Calculated properties

We ran r2SCAN+rVV10 on trimethoxy(propyl)silane adsorbed on β-Si3N4(0001) with 6.0 OH and 6.0 NH per nm² (1.50 nm² cell) (remark: the slab has a lower form) and found that its shortest O–H distance between the molecule and the surface (O in the molecule, H in the surface) is 1.72 Å and its net Bader charge of the adsorbed molecule is 0.06 e.
We ran r2SCAN+rVV10 on butyltrihydroxysilane adsorbed on methylated amorphous SiO₂ with 2.8 × 10¹⁴ Si-CH₃/cm² and 1.4 × 10¹⁴ OH/cm² (SiOCH model) (1.45 nm² supercell) (remark: one patch of a glass that a learned potential made; the slab may have a lower form) and found that its shortest O–H distance between the molecule and the surface (O in the molecule, H in the surface) is 1.71 Å, its shortest H–O distance between the molecule and the surface (H in the molecule, O in the surface) is 1.95 Å and its net Bader charge of the adsorbed molecule is 0.01 e.